When stannite Cu2HgSnSe4 is calculated with PBEsol0, the calculated max. energy gap near E_F is 0.794 eV and the calculated occupied-unoccupied gap is 0.794 eV. Measurements on Cu2HgSnSe4 (I-42m) find a band gap of 0.17 eV (stannite, 300 K, direct).